Computed values

According to LDA, the (101) surface of Mg5Y (P4/mmm) (10.0 Å film) has a surface energy per unit area of 0.97 J/m2.

According to N12, the (11-20) surface of Mg2Zn3S4Te (R3m) (5.9 Å film) (remark: doubtful: it includes the strain energy of another functional's geometry) has a surface energy per unit area of 0.30 J/m2.

According to r2SCAN+rVV10, the (100) β-BiFeO₃ surface (thickness t = 11.1 Å) (remark: not the ground state) has a surface energy per unit area of 0.96 J/m2.

At the PET-OMat-S (machine-learned potential) level, the (010) Cu₂GeS₃ surface (Imm2) (thickness t = 11.0 Å) shows a surface energy per unit area of 0.28 J/m2.